DFT results

Calculations on tetragonal SrMgTe₂ (space group I4̄2d, tetragonal) with hybrid DFT (HSE06) yield a formation energy of -1.35 eV per atom.
With DFT (r2SCAN), we obtain for orthorhombic BaPdSc₂O₆ (space group Pnma, orthorhombic) a formation energy of -2.66 eV per atom.
Calculations on orthorhombic Mg₅Rh₆Sb (space group Immm, orthorhombic) with DFT (r2SCAN) yield a formation energy of -0.60 eV per atom.
Calculations on cubic Sc₃HfPt₄PbBi₃ (space group P4̄3m, cubic) with DFT (r2SCAN) yield a formation energy of -0.97 eV per atom.
With DFT (r2SCAN), we obtain for trigonal GaSiAsTe (space group P3m1, trigonal) (spin-restricted) a formation energy of -0.19 eV per atom.
With r2SCAN+rVV10, we obtain for monoclinic LiSbSe₂ (space group C2/c, monoclinic) a formation energy of -0.72 eV per atom.
With r2SCAN+rVV10, we obtain for triclinic CoSb₂Te₅ (space group P1, triclinic) a formation energy of -0.12 eV per atom.
With r2SCAN+U, we obtain for monoclinic In₂MoO₅ (space group C2/c, monoclinic) a formation energy of -1.91 eV per atom.
Calculations on ZrTaN3 (space group P1) with DFT (r2SCAN) yield a formation energy of -1.55 eV per atom.
With r2SCAN+rVV10, we obtain for monoclinic Ru₂AgP₃ (space group P2₁/m, monoclinic) (spin-restricted) a formation energy of -0.50 eV per atom.
With DFT (r2SCAN), we obtain for rhombohedral Mg₃W₇N₁₂ (space group R3̄, rhombohedral) a formation energy of -0.84 eV per atom.
Calculations on Pb7C2 (space group P21/m) with DFT (r2SCAN) yield a formation energy of 0.04 eV per atom.
Calculations on Nb5Fe4Pd (space group C2/m) with DFT (r2SCAN) yield a formation energy of -0.05 eV per atom.
Calculations on monoclinic BaMo₂O₂(P₂O₇)₂ (space group P2₁/c, monoclinic) with r2SCAN+U yield a formation energy of -2.48 eV per atom.
Calculations on trigonal BaSnSb₂S₆ (space group P3̄1c, trigonal) with DFT (r2SCAN) yield a formation energy of -0.81 eV per atom.
Calculations on monoclinic Be₂AlGe₂N₅ (space group P2₁, monoclinic) with DFT (r2SCAN) yield a formation energy of -0.93 eV per atom.
Calculations on orthorhombic InW₂N₅ (space group Cmcm, orthorhombic) with DFT (r2SCAN) yield a formation energy of -0.20 eV per atom.
Calculations on triclinic LaHfO₂(AsO₄) (space group P1̄, triclinic) with r2SCAN+rVV10 yield a formation energy of -2.95 eV per atom.
With r2SCAN+U, we obtain for tetragonal NiPd₂F₆ (space group P4₂/mnm, tetragonal) a formation energy of -1.70 eV per atom.
With DFT (r2SCAN), we obtain for orthorhombic Ta₄Si (space group Cmmm, orthorhombic) a formation energy of -0.23 eV per atom.
With r2SCAN+rVV10, we obtain for MgSn3As2Br2 (space group P-3m1) a formation energy of -0.59 eV per atom.
Calculations on trigonal Ge₂Te (space group P3̄m1, trigonal) with r2SCAN+rVV10 yield a formation energy of -0.03 eV per atom.
With DFT (r2SCAN), we obtain for tetragonal Nb₅MoSb₂ (space group P4₂/mcm, tetragonal) a formation energy of -0.31 eV per atom.
Calculations on hexagonal Cd₃Cr₉S₁₆ (space group P6₃mc, hexagonal) with DFT (r2SCAN) yield a formation energy of -0.98 eV per atom.